First-principles data

- reconstructed m-HfO₂(001), clean until 0.9 O per nm² were replaced by S, recoil ejection of S from the surface, 8.566 eV primary knock-on atom S in the topmost position, 3 S–Hf bonds to the slab, directed along the normal toward vacuum, 1.06 nm² cell, 0 K, one simulation: r2SCAN molecular dynamics magnetic moment within the S's atomic spheres (at 7.62 fs) 0.00 μB, magnetic moment within the S's atomic spheres (at 15.91 fs) 0.00 μB, magnetic moment within the S's atomic spheres (at 23.9 fs) 0.00 μB, magnetic moment within the S's atomic spheres (at 35.81 fs) 0.34 μB, magnetic moment within the S's atomic spheres (at 51.76 fs) 0.80 μB, magnetic moment within the S's atomic spheres (at 69.76 fs) 0.88 μB